Calculated properties

Task: estimate the DFT (LDA) result for the tetragonal In2GaTe3(110) surface in I4/mmm (6.1 Å thick film) (remark: doubtful).
Answer: density of states within about 0.2 eV of the Fermi energy 0.377 states/eV per atom

Task: estimate the DFT-HSE06 result for the rhombohedral Ba6IrPt(10-10) surface in R-3 (11.0 Å thick film).
Answer: density of states within about 0.2 eV of the Fermi energy 0.625 states/eV per atom

Q: What does DFT-PBEsol give for tetragonal HfNb2Ga2 in P4/mbm?
A: The density of states within about 0.2 eV of the Fermi energy is 0.632 states/eV per atom, the Hill shear modulus is 106.3 GPa, the isotropic Young's modulus in the Voigt–Reuss–Hill (VRH) scheme is 262.1 GPa, the C11 is 304.9 GPa, the C12 is 79.82 GPa and the C13 is 110.7 GPa.

Q: What does DFT-PBEsol give for the rhombohedral SrAuAg2(11-20) surface in R3m (7.0 Å thick film)?
A: The density of states within about 0.2 eV of the Fermi energy is 0.361 states/eV per atom.

Q: What does WC give for the (001) surface of Pd2AuCu2 in C2/m (4.3 Å film)?
A: The density of states within about 0.2 eV of the Fermi energy is 0.541 states/eV per atom.

Task: estimate the EV93 result for a (100)-oriented slab of CaPd4In2 (≈8-Å-thick layer with the outermost In substituted by Ga, indices in the ordered crystal's lattice basis) (remark: doubtful).
Answer: density of states within about 0.2 eV of the Fermi energy 0.493 states/eV per atom

Task: estimate the DFT-r2SCAN result for the (11-20) surface of ZrAuGa in P63mc (4.4 Å film) (remark: doubtful).
Answer: density of states within about 0.2 eV of the Fermi energy 0.795 states/eV per atom

Q: What does DFT (LDA) give for a (100)-oriented slab of WRh2Co (film thickness ca. 8 Å, {0001} surface in the underlying hexagonal setting)?
A: The density of states within about 0.2 eV of the Fermi energy is 1.031 states/eV per atom, the spin polarisation of the electronic states near the Fermi level is -15.02 % and the maximum local spin moment is 0.749 μ_B.

Q: What does WC give for the (110) surface of Ti3MoSi4 in Cmc21 (11.7 Å film)?
A: The density of states within about 0.2 eV of the Fermi energy is 0.682 states/eV per atom.

Task: estimate the DFT-PBEsol result for the rhombohedral Ba2Pt2Al(10-10) surface in R-3m (5.0 Å thick film) (remark: doubtful: the cells may differ in a second way, such as a distortion that only some of them made, so their differences needn't come from the stated change).
Answer: density of states within about 0.2 eV of the Fermi energy 0.595 states/eV per atom

Q: What does HISS give for the monoclinic YNb2O6(010) surface in C2/m (5.7 Å thick film)?
A: The density of states within about 0.2 eV of the Fermi energy is 0.204 states/eV per atom.

Task: estimate the v2-sregTM result for the orthorhombic HfZr2N(010) surface in Immm (6.6 Å thick film).
Answer: density of states within about 0.2 eV of the Fermi energy 0.767 states/eV per atom

Q: What does HSEsol+SOC give for the tetragonal V2Ir3Al(110) surface in P4/mmm (5.9 Å thick film)?
A: The density of states within about 0.2 eV of the Fermi energy is 0.613 states/eV per atom.

Q: What does mBEEF give for a (110)-oriented slab of Ir2CoZn (thickness t ≈ 8 Å)?
A: The density of states within about 0.2 eV of the Fermi energy is 0.791 states/eV per atom, the spin polarisation of the electronic states near the Fermi level is -21.89 % and the maximum local spin moment is 1.885 μ_B.

Q: What does DFT-r2SCAN give for the rhombohedral SrMgPd4Sn2(11-20) surface in R-3m (9.0 Å thick film) (remark: doubtful)?
A: The density of states within about 0.2 eV of the Fermi energy is 0.440 states/eV per atom.

Task: estimate the HISS result for Sc3RuAl3Sn2 in P-62m.
Answer: density of states within about 0.2 eV of the Fermi energy 0.176 states/eV per atom